DFT results

Task: estimate the r2SCAN+rVV10 result for monoclinic (P21/c) Hf0.75Zr0.25O2 with Sc on 12.5% of the cation sites and compensating vacancies on 3.12% of the O sites (stress-free, one quasi-random Hf21Zr7Sc4O62 cell) (remark: not checked against measurements).
Answer: Hill average of the bulk modulus, K_H 192 GPa and polycrystalline shear modulus in the Hill approximation 94 GPa

Q: What does r2SCAN+rVV10 give for polar orthorhombic (Pca21) ZrO2 with Sc on 6.25% of the cation sites and W on 3.12% of the cation sites (fully relaxed Zr29Sc2WO64 supercell, one special quasi-random structure) (remark: not checked against measurements)?
A: The Hill average of the bulk modulus, K_H is 201 GPa and the polycrystalline shear modulus in the Hill approximation is 106 GPa.